First-principles data

Formula	Symmetry	Method	Result
AcCu3O4	Pm-3n	r2SCAN meta-GGA	net spin moment 0.00 μB per atom
Rb2CrSe3	C2/m	r2SCAN+rVV10	elastic shear modulus 7 GPa; modulus of elasticity 19 GPa
SrZrO3	Pnma	HSE06 hybrid DFT	calculated band gap 5.31 eV
(110) In2IrO6 surface	No. 136	HSE06, as a correction to r2SCAN+rVV10	ionization energy (HSE06) 7.59 eV; HSE06 electron affinity of the most stable surface 6.40 eV